{"compound": "Cr2Se2BrCl", "space_group": "Pmm2", "method": "r2SCAN+rVV10", "crystal density [g cm⁻³]": 4.64, "energy relative to competing phases [meV/atom]": 17, "cohesive energy [eV atom⁻¹]": 3.67}
{"compound": "Cs3Pd3S4", "space_group": "Cmmm", "method": "r2SCAN", "crystal density [g cm⁻³]": 4.47, "energy relative to competing phases [meV/atom]": 117, "cohesive energy [eV atom⁻¹]": 3.43, "Fermi-level density of states [per eV per atom]": 0.53}
{"compound": "Mn2TaAs2F3", "space_group": "Cm", "method": "r2SCAN+rVV10", "crystal density [g cm⁻³]": 6.37, "cohesive energy [eV atom⁻¹]": 4.62}
{"compound": "Cs3Fe4(PO4)4", "space_group": "P1", "method": "r2SCAN", "crystal density [g cm⁻³]": 3.59, "energy relative to competing phases [meV/atom]": 12, "cohesive energy [eV atom⁻¹]": 5.13, "Fermi-level density of states [per eV per atom]": 0.50}
{"compound": "Na3MoS3", "space_group": "C2/m", "method": "r2SCAN", "crystal density [g cm⁻³]": 2.70, "cohesive energy [eV atom⁻¹]": 3.59}
{"compound": "BeAlB", "space_group": "F-43m", "method": "r2SCAN", "crystal density [g cm⁻³]": 2.56, "energy relative to competing phases [meV/atom]": -31, "cohesive energy [eV atom⁻¹]": 4.61, "Fermi-level density of states [per eV per atom]": 0.01}
{"compound": "PbSnS3", "space_group": "Cmce", "method": "r2SCAN", "crystal density [g cm⁻³]": 4.78, "energy relative to competing phases [meV/atom]": 60, "cohesive energy [eV atom⁻¹]": 3.50, "experiment": "PbSnS3 (orthorhombic, Pnma): density = 6.01 g/cm³ (calculated from X-ray cell)"}
{"compound": "LaBS3", "space_group": "Pna21", "method": "r2SCAN", "crystal density [g cm⁻³]": 3.84, "energy relative to competing phases [meV/atom]": -52, "cohesive energy [eV atom⁻¹]": 5.35}
{"compound": "SrCuInS3", "space_group": "Cmcm", "method": "r2SCAN+rVV10", "crystal density [g cm⁻³]": 4.89, "energy relative to competing phases [meV/atom]": 59, "cohesive energy [eV atom⁻¹]": 4.18}
{"compound": "Zn7(ClO4)(NO3)13", "space_group": "P3", "method": "r2SCAN+rVV10", "crystal density [g cm⁻³]": 3.21, "energy relative to competing phases [meV/atom]": 39, "cohesive energy [eV atom⁻¹]": 3.68}
{"compound": "PuO2(OH)2·H2O", "space_group": "P1", "method": "r2SCAN+rVV10", "crystal density [g cm⁻³]": 4.71, "energy relative to competing phases [meV/atom]": 60, "cohesive energy [eV atom⁻¹]": 4.40}
{"compound": "Co17VO24", "space_group": "P-3m1", "method": "r2SCAN+U", "crystal density [g cm⁻³]": 5.96, "energy relative to competing phases [meV/atom]": 19}
{"compound": "potassium metathioborate (KBS2)", "space_group": "C2/m", "method": "r2SCAN+rVV10", "crystal density [g cm⁻³]": 2.14, "cohesive energy [eV atom⁻¹]": 4.29}
{"compound": "K2MgNiF6", "space_group": "P4/mmm", "method": "r2SCAN+U", "crystal density [g cm⁻³]": 3.57, "energy relative to competing phases [meV/atom]": 1}
{"compound": "KB2F7", "space_group": "Pa-3", "method": "r2SCAN", "crystal density [g cm⁻³]": 2.45, "energy relative to competing phases [meV/atom]": 29, "cohesive energy [eV atom⁻¹]": 5.06}
{"compound": "LiGeBO4", "space_group": "I-4", "method": "r2SCAN", "crystal density [g cm⁻³]": 3.67, "cohesive energy [eV atom⁻¹]": 5.55}
{"compound": "Cs3CuO3", "space_group": "C2/m", "method": "r2SCAN+rVV10", "crystal density [g cm⁻³]": 5.51, "energy relative to competing phases [meV/atom]": 13, "cohesive energy [eV atom⁻¹]": 3.35}
{"compound": "Hf5Sn4", "space_group": "P63/mcm", "method": "r2SCAN", "crystal density [g cm⁻³]": 11.69, "energy relative to competing phases [meV/atom]": -31, "cohesive energy [eV atom⁻¹]": 5.42, "Fermi-level density of states [per eV per atom]": 0.41}
{"compound": "MgPd2Ga", "space_group": "Fm-3m", "method": "PBE", "crystal density [g cm⁻³]": 8.29, "energy relative to competing phases [meV/atom]": -15, "cohesive energy [eV atom⁻¹]": 3.59, "Fermi-level density of states [per eV per atom]": 0.40}
{"compound": "Si2H6Te", "space_group": "P-1", "method": "r2SCAN+D4", "crystal density [g cm⁻³]": 2.23}
{"compound": "La2NiIrO6", "space_group": "P21/c", "method": "r2SCAN", "crystal density [g cm⁻³]": 8.35, "energy relative to competing phases [meV/atom]": -13, "cohesive energy [eV atom⁻¹]": 6.07, "Fermi-level density of states [per eV per atom]": 0.04}
{"compound": "HfMo4Si3", "space_group": "C2/m", "method": "PBE", "crystal density [g cm⁻³]": 8.88, "energy relative to competing phases [meV/atom]": 41, "cohesive energy [eV atom⁻¹]": 6.15, "Fermi-level density of states [per eV per atom]": 0.62}
{"compound": "EuCO3", "space_group": "R32", "method": "r2SCAN+rVV10", "crystal density [g cm⁻³]": 5.00, "energy relative to competing phases [meV/atom]": 72, "cohesive energy [eV atom⁻¹]": 6.10}
{"compound": "Rb3Sb7", "space_group": "R-3", "method": "r2SCAN+rVV10", "crystal density [g cm⁻³]": 4.04, "cohesive energy [eV atom⁻¹]": 2.53}
{"compound": "BeNi2F9", "space_group": "P1", "method": "r2SCAN+U", "crystal density [g cm⁻³]": 3.80, "energy relative to competing phases [meV/atom]": 44}
{"compound": "CrNiP", "space_group": "Pnma", "method": "PBE", "crystal density [g cm⁻³]": 6.80, "energy relative to competing phases [meV/atom]": -59, "cohesive energy [eV atom⁻¹]": 4.64, "Fermi-level density of states [per eV per atom]": 0.70}
{"compound": "AlVI6", "space_group": "C2/m", "method": "r2SCAN+rVV10", "crystal density [g cm⁻³]": 4.55, "energy relative to competing phases [meV/atom]": 71, "cohesive energy [eV atom⁻¹]": 2.82}
{"compound": "Tl2Hg3S4", "space_group": "C2/c", "method": "r2SCAN+rVV10", "crystal density [g cm⁻³]": 8.07, "energy relative to competing phases [meV/atom]": 24, "cohesive energy [eV atom⁻¹]": 2.42}
{"compound": "TiCCl4F4", "space_group": "P-1", "method": "r2SCAN+rVV10", "crystal density [g cm⁻³]": 2.47, "energy relative to competing phases [meV/atom]": 43}
{"compound": "Rb3Au3Bi2", "space_group": "R-3m", "method": "r2SCAN", "crystal density [g cm⁻³]": 7.61, "energy relative to competing phases [meV/atom]": -15, "cohesive energy [eV atom⁻¹]": 2.58}
{"compound": "FeAuF4", "space_group": "C2/m", "method": "PBE+U", "crystal density [g cm⁻³]": 5.00}
{"compound": "SrGaBO4", "space_group": "Cc", "method": "r2SCAN", "crystal density [g cm⁻³]": 4.57, "energy relative to competing phases [meV/atom]": 44, "cohesive energy [eV atom⁻¹]": 5.82}